Relaxed structures from a DFT study of Mn on In's site at the P core of the 90° Shockley partial in InP (F-43m)

They can include metastable forms and reference structures, such as a clean host or a free molecule. Learned potentials proposed many of the starting structures, and made any amorphous part.

The defect in the dipole's cell (In287MnP288, net moment 6 μB), relaxed in r2SCAN:
576
Lattice="20.4103 -20.5032 0.021 22.9027 20.5032 -0.0398 0 0 16.707" pbc="T T T"
P 11.417 -10.672 0.022
P 21.14 -7.261 0.001
P 28.306 -7.261 -0.001
In 8.952 -6.377 0.015
In 23.552 -6.397 -0.002
In 30.709 -6.421 0.013
P 30.787 -3.862 0.008
P 8.855 -3.818 0.015
In 3.963 -2.983 0.004
In 18.932 -2.99 -0.003
P 19.354 -0.453 -0.008
In 8.181 0.421 0.043
P 36.878 2.935 -0.007
P 22.071 2.99 -0.011
In 17.376 3.905 -0.007
In 24.492 3.864 -0.014
P 17.437 6.446 0.002
P 24.599 6.42 -0.007
P 31.883 6.359 0.04
In 34.307 7.245 -0.008
In 19.831 7.285 -0.006
In 27.021 7.263 0
P 12.646 9.801 -0.018
P 19.839 9.834 0.001
P 27.053 9.826 -0.007
In 15.037 10.65 0.025
In 22.234 10.695 -0.011
In 29.472 10.679 0.007
P 29.441 13.244 -0.016
P 22.181 13.252 -0.018
In 17.379 14.033 -0.008
In 24.585 14.104 -0.023
P 3.549 -0.441 0.055
In 31.868 3.777 0.112
P 14.992 13.192 0.07
In 33.212 -3.114 0.243
In 14.552 0.603 0.186
P 33.934 -0.625 0.889
In 12.032 0.606 1.485
P 36.004 -0.631 1.737
P 12.75 -3.726 1.934
In 12.672 -6.309 2.032
P 30.045 -0.495 2.003
In 25.389 0.443 1.989
In 40.848 0.445 2.036
P 11.424 3.048 2.016
In 6.754 3.903 2.033
In 9.065 7.292 2.03
In 23.22 17.509 2.046
P 22.851 20.058 2.042
P 17.626 -17.509 2.088
In 20.034 -16.649 2.093
P 19.914 -14.095 2.092
P 27.084 -14.058 2.068
In 15.028 -13.272 2.097
In 22.319 -13.239 2.09
P 15.037 -10.69 2.093
P 22.287 -10.683 2.087
P 29.45 -10.674 2.076
In 31.861 -9.887 2.086
In 10.214 -9.773 2.115
In 17.464 -9.828 2.094
In 24.687 -9.818 2.087
P 31.845 -7.355 2.09
P 17.519 -7.259 2.099
P 24.724 -7.264 2.085
P 10.231 -7.184 2.102
In 19.948 -6.406 2.091
In 27.126 -6.418 2.082
P 27.23 -3.861 2.075
P 5.222 -3.82 2.104
P 20.103 -3.845 2.095
In 36.509 -3.146 2.095
In 22.533 -2.97 2.076
In 29.631 -3.04 2.086
In 7.644 -2.927 2.139
In 15.276 -2.941 2.06
P 15.88 -0.444 2.119
P 22.942 -0.428 2.058
In 4.78 0.434 2.128
In 18.265 0.436 2.101
P 4.394 2.978 2.071
P 18.502 2.988 2.081
P 25.708 2.992 2.063
In 35.54 3.713 2.079
In 28.166 3.822 2.073
In 20.901 3.857 2.081
In 13.787 3.956 2.052
P 35.507 6.313 2.069
P 21.003 6.412 2.084
P 28.242 6.391 2.083
P 13.84 6.484 2.081
In 30.677 7.234 2.133
In 16.245 7.276 2.09
In 23.405 7.281 2.083
P 16.241 9.818 2.108
P 23.435 9.84 2.081
P 30.705 9.818 2.096
In 18.633 10.668 2.09
In 25.846 10.696 2.08
P 18.582 13.218 2.088
P 25.811 13.258 2.07
In 20.966 14.088 2.072
In 28.226 14.121 2.075
P 20.833 16.644 2.051
In 34.228 -6.531 2.215
P 33.032 2.878 2.25
P 7.24 -0.384 2.252
P 34.16 -3.996 2.401
In 32.358 0.399 2.641
P 12.32 -0.429 3.875
In 28.833 0.424 4.039
In 37.075 0.419 3.987
In 11.634 -2.901 4.091
P 26.443 -0.438 4.131
P 39.565 -0.438 4.054
P 14.923 2.982 4.122
P 36.848 2.966 4.149
P 7.883 3.107 4.143
In 39.286 3.833 4.129
In 10.269 3.956 4.116
P 10.258 6.49 4.12
P 24.437 16.649 4.139
In 19.634 17.524 4.131
P 21.23 -17.519 4.18
In 23.626 -16.655 4.181
P 16.276 -14.108 4.179
P 23.507 -14.103 4.179
In 18.696 -13.249 4.178
In 25.901 -13.244 4.173
P 11.421 -10.685 4.195
P 18.678 -10.688 4.177
P 25.856 -10.695 4.174
In 28.253 -9.864 4.169
In 13.834 -9.775 4.173
In 21.092 -9.831 4.176
P 21.142 -7.272 4.174
P 28.251 -7.325 4.174
P 13.862 -7.188 4.152
In 30.666 -6.587 4.186
In 16.313 -6.371 4.182
In 23.549 -6.403 4.171
In 9.028 -6.252 4.193
P 30.638 -4.065 4.167
P 37.701 -3.903 4.2
P 16.433 -3.804 4.19
P 23.689 -3.846 4.167
P 9.063 -3.642 4.196
In 3.937 -2.995 4.182
In 18.904 -2.97 4.177
In 26.098 -2.986 4.161
P 3.548 -0.449 4.175
P 19.347 -0.434 4.226
In 1.137 0.434 4.151
In 14.718 0.417 4.202
In 21.786 0.438 4.173
P 29.356 2.946 4.186
P 22.083 2.988 4.164
In 17.315 3.843 4.163
In 24.505 3.856 4.154
P 31.879 6.345 4.243
P 17.406 6.398 4.178
P 24.614 6.419 4.165
In 34.309 7.228 4.164
In 12.655 7.302 4.169
In 19.804 7.255 4.171
In 27.035 7.278 4.167
P 12.641 9.835 4.174
P 19.826 9.809 4.174
P 27.078 9.848 4.165
In 15.051 10.623 4.209
In 22.221 10.679 4.169
In 29.5 10.726 4.175
P 22.173 13.237 4.16
P 29.507 13.31 4.158
In 17.391 14.046 4.185
In 24.574 14.092 4.155
In 31.853 3.762 4.335
P 15.025 13.158 4.261
In 8.351 0.595 4.371
In 32.928 -3.126 4.487
P 32.253 -0.635 5.129
In 10.867 0.601 5.673
P 30.174 -0.632 5.952
P 36.121 -0.506 6.136
In 40.816 0.43 6.145
In 25.358 0.458 6.249
P 11.432 3.049 6.179
In 20.891 3.844 6.249
In 28.132 3.85 6.249
In 13.823 3.875 6.222
P 13.834 6.424 6.24
In 9.067 7.288 6.222
P 25.802 13.243 6.242
In 20.969 14.095 6.246
In 28.216 14.1 6.24
P 20.833 16.654 6.224
In 23.219 17.52 6.225
P 22.853 20.072 6.192
P 17.601 -17.519 6.262
In 20.017 -16.662 6.266
P 19.903 -14.104 6.27
P 27.085 -14.062 6.273
In 15.07 -13.229 6.269
In 22.31 -13.249 6.268
P 15.053 -10.66 6.257
P 22.279 -10.691 6.267
P 29.451 -10.673 6.261
In 31.856 -9.866 6.289
In 10.216 -9.777 6.281
In 17.48 -9.818 6.264
In 24.678 -9.827 6.261
P 17.531 -7.256 6.256
P 24.71 -7.274 6.263
P 31.845 -7.331 6.3
P 10.231 -7.187 6.278
In 19.956 -6.405 6.261
In 27.114 -6.446 6.267
In 12.671 -6.311 6.264
P 27.194 -3.894 6.262
P 5.203 -3.847 6.261
P 20.107 -3.848 6.255
P 12.741 -3.722 6.27
In 29.593 -3.13 6.251
In 36.501 -3.057 6.276
In 22.534 -2.978 6.259
In 7.617 -2.939 6.263
In 15.249 -2.922 6.301
P 7.018 -0.441 6.315
P 22.944 -0.437 6.261
In 4.638 0.434 6.289
In 18.123 0.437 6.306
P 4.386 2.987 6.255
P 18.481 2.98 6.255
P 25.688 3.003 6.255
In 35.635 3.834 6.281
In 6.757 3.896 6.259
P 20.998 6.403 6.258
P 28.232 6.412 6.264
P 35.556 6.397 6.255
In 16.231 7.257 6.27
In 23.403 7.268 6.251
In 30.665 7.258 6.308
P 16.239 9.801 6.297
P 23.432 9.828 6.255
P 30.7 9.834 6.27
In 18.633 10.652 6.264
In 25.843 10.681 6.252
P 18.592 13.201 6.263
In 34.239 -6.523 6.367
P 15.655 -0.381 6.417
P 33.217 2.931 6.434
P 34.184 -3.983 6.489
In 33.838 0.448 6.841
P 10.572 -0.446 8.05
In 29.142 0.426 8.207
In 37.353 0.393 8.175
In 25.895 -13.198 8.348
P 25.876 -10.651 8.35
In 28.28 -9.811 8.348
P 13.894 -7.234 8.329
P 16.483 -3.845 8.347
P 23.701 -3.837 8.349
In 26.115 -2.962 8.35
In 11.275 -2.922 8.263
P 19.353 -0.453 8.346
P 39.747 -0.455 8.279
P 26.643 -0.431 8.262
In 21.764 0.442 8.331
P 36.876 2.93 8.35
P 7.934 2.988 8.325
P 22.07 2.99 8.343
P 29.393 2.972 8.314
P 14.991 3.112 8.337
In 39.287 3.847 8.325
In 10.291 3.909 8.279
In 17.376 3.905 8.347
In 24.491 3.864 8.342
P 10.255 6.449 8.303
P 24.598 6.42 8.347
In 34.306 7.243 8.348
In 12.656 7.263 8.328
In 19.83 7.285 8.348
P 12.647 9.799 8.341
P 27.052 9.826 8.347
In 22.234 10.695 8.343
P 29.44 13.244 8.337
P 22.181 13.253 8.337
In 17.385 14.028 8.345
In 24.584 14.104 8.331
P 24.456 16.662 8.313
In 19.631 17.49 8.322
P 21.222 -17.521 8.356
In 23.616 -16.654 8.361
P 16.28 -14.095 8.362
P 23.513 -14.097 8.356
In 18.699 -13.24 8.36
P 11.417 -10.674 8.375
P 18.676 -10.678 8.358
In 13.842 -9.807 8.353
In 21.091 -9.823 8.356
P 21.139 -7.262 8.355
P 28.306 -7.261 8.356
In 8.951 -6.377 8.368
In 16.336 -6.401 8.35
In 23.551 -6.398 8.354
In 30.71 -6.422 8.384
P 30.786 -3.861 8.372
P 37.69 -3.93 8.354
P 8.854 -3.818 8.368
In 3.963 -2.983 8.357
In 18.932 -2.99 8.351
P 3.548 -0.441 8.409
In 1.114 0.428 8.35
In 8.181 0.421 8.396
P 17.437 6.446 8.358
P 31.883 6.352 8.393
In 27.02 7.263 8.354
P 19.838 9.834 8.356
In 15.04 10.64 8.386
In 29.472 10.679 8.36
P 15.001 13.181 8.445
In 14.552 0.603 8.54
In 31.873 3.767 8.476
In 33.205 -3.121 8.682
P 33.928 -0.622 9.271
In 12.032 0.606 9.838
P 36.006 -0.648 10.094
P 12.75 -3.726 10.287
In 25.392 0.442 10.347
P 17.626 -17.509 10.442
In 20.034 -16.649 10.446
P 19.914 -14.095 10.445
P 27.085 -14.058 10.422
In 22.318 -13.239 10.444
P 15.037 -10.69 10.447
P 22.288 -10.683 10.441
P 29.452 -10.673 10.43
In 31.86 -9.878 10.443
In 17.464 -9.828 10.448
In 24.688 -9.818 10.442
P 24.723 -7.265 10.439
In 19.947 -6.407 10.445
In 27.125 -6.418 10.442
In 12.672 -6.309 10.385
P 27.24 -3.864 10.432
P 20.102 -3.845 10.45
In 22.531 -2.971 10.435
In 15.275 -2.941 10.414
P 30.058 -0.513 10.366
P 22.943 -0.428 10.411
In 40.848 0.444 10.393
P 4.394 2.979 10.424
P 11.424 3.048 10.369
P 18.502 2.988 10.435
P 25.709 2.991 10.417
In 35.535 3.711 10.437
In 28.169 3.819 10.43
In 6.754 3.903 10.386
In 20.9 3.857 10.435
In 13.786 3.955 10.406
P 35.508 6.313 10.423
P 21.003 6.413 10.438
P 28.243 6.389 10.435
P 13.84 6.483 10.436
In 9.065 7.294 10.384
In 16.245 7.276 10.447
In 23.405 7.281 10.437
P 23.435 9.84 10.435
P 30.705 9.817 10.448
In 18.632 10.67 10.446
In 25.845 10.696 10.434
P 18.58 13.219 10.447
P 25.81 13.259 10.424
In 20.964 14.088 10.428
In 28.226 14.121 10.429
P 20.836 16.644 10.411
In 23.221 17.509 10.402
P 22.851 20.058 10.396
In 15.028 -13.272 10.452
In 10.214 -9.773 10.469
P 31.848 -7.35 10.452
P 17.519 -7.259 10.452
P 10.231 -7.184 10.455
P 5.222 -3.82 10.457
In 36.463 -3.183 10.455
In 29.654 -3.067 10.492
In 7.644 -2.927 10.492
P 15.879 -0.444 10.472
In 4.78 0.434 10.482
In 18.265 0.436 10.455
In 30.678 7.233 10.485
P 16.241 9.816 10.471
In 34.223 -6.487 10.573
P 7.24 -0.384 10.605
P 33.037 2.863 10.607
P 34.117 -3.978 10.843
In 32.363 0.377 11.068
P 12.319 -0.429 12.229
In 37.068 0.412 12.34
In 11.634 -2.902 12.445
P 39.563 -0.438 12.408
In 28.84 0.417 12.394
P 21.231 -17.518 12.533
In 23.626 -16.654 12.535
P 16.276 -14.108 12.533
P 23.509 -14.102 12.532
In 18.695 -13.25 12.532
In 25.902 -13.24 12.526
P 11.421 -10.684 12.548
P 18.678 -10.689 12.531
P 25.861 -10.692 12.527
In 28.259 -9.853 12.522
In 13.834 -9.774 12.526
In 21.092 -9.831 12.529
P 21.142 -7.273 12.528
P 28.263 -7.317 12.527
P 13.862 -7.187 12.506
In 30.667 -6.522 12.536
In 16.313 -6.37 12.536
In 23.549 -6.403 12.525
In 9.028 -6.252 12.546
P 30.797 -4.021 12.512
P 16.431 -3.804 12.544
P 23.693 -3.847 12.521
P 9.063 -3.642 12.55
In 3.938 -2.995 12.536
In 18.902 -2.97 12.531
In 26.107 -2.994 12.519
P 3.548 -0.449 12.528
P 26.446 -0.443 12.484
In 1.137 0.434 12.505
In 21.787 0.438 12.526
P 29.361 2.943 12.538
P 14.923 2.982 12.476
P 22.084 2.988 12.518
P 36.848 2.963 12.502
P 7.883 3.107 12.496
In 17.315 3.843 12.517
In 39.283 3.832 12.483
In 24.507 3.855 12.508
In 10.269 3.957 12.469
P 17.407 6.397 12.534
P 24.614 6.419 12.518
P 10.258 6.491 12.474
In 34.309 7.23 12.517
In 12.655 7.305 12.523
In 19.804 7.256 12.526
In 27.035 7.277 12.519
P 12.64 9.837 12.528
P 19.825 9.81 12.529
P 27.078 9.848 12.517
In 22.22 10.68 12.523
In 29.5 10.726 12.528
P 22.172 13.237 12.515
P 29.507 13.309 12.511
In 17.379 14.052 12.541
In 24.573 14.092 12.509
P 24.438 16.649 12.494
In 19.621 17.523 12.485
P 37.692 -3.9 12.557
P 19.347 -0.434 12.58
In 14.718 0.417 12.556
P 31.88 6.347 12.595
In 15.046 10.639 12.565
P 15.013 13.169 12.618
In 8.35 0.595 12.724
In 31.858 3.763 12.685
Mn 32.959 -3.036 12.808
P 32.244 -0.713 13.503
In 10.868 0.601 14.029
P 30.163 -0.637 14.315
In 29.639 -3.151 14.549
P 36.115 -0.505 14.491
In 40.814 0.43 14.498
P 11.431 3.049 14.533
P 22.852 20.072 14.545
P 17.601 -17.519 14.614
In 20.017 -16.662 14.619
P 19.903 -14.104 14.623
P 27.085 -14.061 14.627
In 15.071 -13.226 14.621
In 22.31 -13.249 14.621
P 15.054 -10.658 14.61
P 22.28 -10.691 14.62
P 29.453 -10.672 14.614
In 31.855 -9.853 14.639
In 10.217 -9.776 14.635
In 17.48 -9.817 14.617
In 24.679 -9.827 14.612
P 17.531 -7.255 14.61
P 24.711 -7.275 14.616
P 31.844 -7.324 14.642
P 10.232 -7.186 14.632
In 19.957 -6.405 14.614
In 27.116 -6.445 14.614
In 12.671 -6.311 14.618
P 27.222 -3.897 14.609
P 5.204 -3.847 14.615
P 20.107 -3.848 14.609
P 12.741 -3.722 14.623
In 36.442 -3.071 14.618
In 22.535 -2.978 14.61
In 7.617 -2.94 14.617
P 22.944 -0.437 14.613
In 4.638 0.435 14.642
In 25.36 0.456 14.598
P 4.386 2.987 14.608
P 18.482 2.98 14.608
P 25.69 3.002 14.607
In 20.892 3.844 14.603
In 35.636 3.837 14.632
In 6.757 3.897 14.612
In 13.823 3.876 14.575
In 28.135 3.85 14.598
P 13.834 6.425 14.593
P 20.999 6.403 14.611
P 28.232 6.413 14.616
P 35.558 6.401 14.607
In 9.067 7.291 14.575
In 16.23 7.26 14.623
In 23.404 7.268 14.605
P 16.238 9.804 14.648
P 23.432 9.828 14.608
P 30.7 9.836 14.623
In 18.631 10.656 14.618
In 25.844 10.681 14.605
P 18.588 13.204 14.617
P 25.802 13.242 14.595
In 20.964 14.096 14.6
In 28.216 14.099 14.593
P 20.831 16.654 14.575
In 23.217 17.521 14.579
In 34.222 -6.455 14.709
P 34.106 -3.93 14.737
In 15.248 -2.922 14.655
P 7.019 -0.441 14.668
In 18.123 0.436 14.659
In 30.665 7.26 14.659
P 15.656 -0.381 14.771
P 33.219 2.943 14.786
In 33.816 0.448 15.147
P 10.572 -0.446 16.405
In 29.137 0.43 16.528
In 37.352 0.399 16.514
In 11.275 -2.923 16.617
P 39.745 -0.454 16.632
P 26.64 -0.431 16.615
In 10.291 3.91 16.633
P 21.222 -17.521 16.709
In 23.615 -16.654 16.714
P 16.281 -14.093 16.714
P 23.513 -14.097 16.71
In 18.7 -13.239 16.713
In 25.895 -13.198 16.701
P 18.677 -10.677 16.711
P 25.876 -10.652 16.703
In 13.843 -9.806 16.706
In 21.092 -9.822 16.708
In 28.28 -9.811 16.698
P 13.895 -7.233 16.683
In 16.336 -6.401 16.704
P 37.679 -3.925 16.691
P 16.483 -3.844 16.701
P 23.706 -3.836 16.699
In 26.123 -2.963 16.684
In 1.114 0.428 16.703
In 21.765 0.442 16.684
P 7.934 2.988 16.678
P 29.391 2.977 16.669
P 14.992 3.112 16.69
In 39.289 3.849 16.677
P 10.255 6.45 16.656
In 12.656 7.265 16.68
P 24.455 16.661 16.666
In 19.623 17.491 16.668
